When [AuCl2]⁻(aq) (linear coordination, spin singlet) is calculated with ωB97M-V/SMD//B3LYP-D4 with no outer waters, the IAO net charge q(Au) is 0.37 e and the mean partial charge per chlorine ligand in the intrinsic atomic orbital basis is -0.69 e.
We ran ωB97M-V/SMD//B3LYP-D4 with no outer waters on [Au(C2H8N2)(H2O)2]3+ (solvent: water) (square planar, singlet, ligand bound by 2 amine N; ligand, in any protonation state: ethylenediamine) and found that its IAO net charge q(Au) is 1.45 e, its intrinsic atomic orbital charge on the ethylenediamine ligand is 1.02 e, its average net charge per water ligand from IAO population analysis is 0.26 e and its intrinsic atomic orbital (IAO) charge of the most positive hydrogen is 0.472 e.
When the dication [Au(C3H4N2)(OH)(H2O)2]²⁺ in water (square planar, singlet, ligand bound by 1 ring N, protonated at ring N; ligand, in any protonation state: imidazole) is calculated with ωB97M-V/SMD//B3LYP-D4 with no outer waters, the IAO net charge q(Au) is 1.49 e, the intrinsic atomic orbital charge on the imidazole ligand is 0.45 e, the average net charge per water ligand from IAO population analysis is 0.24 e, the OH ligand charge (IAO) is -0.42 e and the intrinsic atomic orbital (IAO) charge of the most positive hydrogen is 0.466 e.
We ran ωB97M-V/SMD//B3LYP-D4 with no outer waters on the dication [Au(NH3)(OH)(H2O)2]²⁺ in water (sq. planar, 2S + 1 = 1) and found that its IAO net charge q(Au) is 1.49 e, its intrinsic atomic orbital charge on the ammonia ligand is 0.45 e, its OH ligand charge (IAO) is -0.41 e, its average net charge per water ligand from IAO population analysis is 0.24 e and its intrinsic atomic orbital (IAO) charge of the most positive hydrogen is 0.467 e.
We ran ωB97M-V/SMD//B3LYP-D4 with no outer waters on aqueous-phase [Au(C3H3O4)(OH)(H2O)2]+ (square planar, singlet, ligand bound by 1 carboxyl O, protonated at carboxyl O; ligand, in any protonation state: malonate) and found that its IAO net charge q(Au) is 1.50 e, its intrinsic atomic orbital charge on the malonate ligand is -0.46 e, its average net charge per water ligand from IAO population analysis is 0.20 e, its OH ligand charge (IAO) is -0.45 e and its intrinsic atomic orbital (IAO) charge of the most positive hydrogen is 0.466 e.
We ran ωB97M-V/SMD//B3LYP-D4 with no outer waters on [Au(C3H4N2)(H2O)3]3+ (solvent: water) (square planar, singlet, ligand bound by 1 ring N, protonated at ring N; ligand, in any protonation state: pyrazole) and found that its IAO net charge q(Au) is 1.57 e, its intrinsic atomic orbital charge on the pyrazole ligand is 0.48 e, its average net charge per water ligand from IAO population analysis is 0.32 e and its intrinsic atomic orbital (IAO) charge of the most positive hydrogen is 0.484 e.